Calculated properties

* ordered Zn0.75Hg0.25S0.75Se0.25 [Amm2]: DFT-PBEsol bulk modulus 70 GPa
* ordered Cs0.5Rb0.5CaAs [P4mm]: PET-OMat-S (machine-learned potential) bulk modulus 20 GPa
* TiTa2Mo [Pm-3m]: PET-MAD-S 1.6 (machine-learned potential) bulk modulus 143 GPa
* IrPt2PdSi4 [Pm]: DFT-PBEsol bulk modulus 203 GPa